The reaction O-H* + SiH3Me → O-SiH2Me* + H2 (SiH3Me = methylsilane) on amorphous HfO2 with 6.7 OH per nm² (1.19 nm² cell, gas at 10 Pa) was studied in transition-state theory on r²SCAN+rVV10 (remark: not checked against measurements; one patch of a glass that a learned potential made; other bonds change too), where its log10 of the prefactor of desorption of the gaseous product in s⁻¹ (250 °C) equals 12.8 and its log10 of the rate constant of desorption of the gaseous product in s⁻¹ (250 °C) equals 12.9.

Within transition-state theory on r²SCAN+rVV10, the reaction N-H* + SiH3(nBu) → N-SiH2(nBu)* + H2 (SiH3(nBu) = butylsilane) on amorphous Si3N4 with 4.3 NH2 and 4.3 NH per nm² (1.16 nm² cell, gas at 10 Pa) (remark: not checked against measurements; its edge-sharing tetrahedra may be unusually reactive; one patch of a glass that a learned potential made; the slab has a lower form) is found to have a log10 of the prefactor of desorption of the gaseous product in s⁻¹ (250 °C) of 12.7 and a log10 of the rate constant of desorption of the gaseous product in s⁻¹ (250 °C) of 12.9.

The reaction O-H* + MoCp2H2 → O-MoH(C5H5)2* + H2 (MoCp2H2 = bis(cyclopentadienyl)dihydridomolybdenum) on amorphous SiO2 surface with an OH density of 4.1 nm⁻² (1.45 nm² supercell, gas pressure 10 Pa) was studied in transition-state theory on r²SCAN+rVV10 (remark: not checked against measurements; one patch of a glass that a learned potential made; the reference surface relaxed to a lower form; the slab has a lower form; the surface rearranged as it relaxed), where its log10 of the prefactor of desorption of the gaseous product in s⁻¹ (250 °C) equals 12.3 and its log10 of the rate constant of desorption of the gaseous product in s⁻¹ (250 °C) equals 12.6.